Simulation summary

We ran LDA on the CuAl8(110) surface [I4/mmm, No. 139] (11.9 Å film) and found that its calculated band gap is 0.0 eV.
We ran PBEsol on ordered Cd0.6Zn0.4Se0.6Te0.4 [Cm, No. 8] and found that its formation energy is -0.5 eV per atom.
We ran HSE06 on the (100) surface of FePd2Cu [I4/mmm] (9.7 Å film) and found that its calculated band gap is 0.0 eV.
When a Ta substitutional on vanadium in NaZr2VF11 [C2/m, No. 12] (1 in 4) is calculated with r²SCAN+rVV10, the net spin moment of the cell is 6 μB and the largest spin moment on one atom is 2.426 μB.